First-principles data

Within r2SCAN, the (001) monoclinic Zn4Au2Zr3 surface (C2/m) (thickness t = 14.0 Å) is found to have a mean distance to the nearest neighbour of 2.687 Å, a distance between the film's outermost nuclei of 12.35 Å and a shortest distance between two atoms of 2.539 Å.